r²SCAN, from the optical spectrum gives hexagonal KGaAs (potassium gallium arsenide) [P-6m2] a free-carrier plasma energy of 4.64 eV.
r²SCAN+rVV10 predicts that tetragonal MgHfN2 (magnesium hafnium nitride) [I41/amd] has an atomic volume of 11.1 A^3/atom.
r²SCAN+rVV10 predicts that TiIrGa [P63/mmc] has a net spin moment of 0.00 μB per atom.
optB86b-vdW gives trigonal Al2As2MgS2Se2 [P-3m1] a calculated energy gap of 0.92 eV.